Calculated properties

Crystal; Symmetry; Theory; Remark; Static dielectric constant κ; experiment
LuLaO₃; P3̄m1, No. 164; PBEsol; -; 22; LuLaO3 (perovskite, Pnma): static permittivity 22 (single crystal)
TiSi₂C₃; P6₃mc, No. 186; PBE; doubtful; 17; -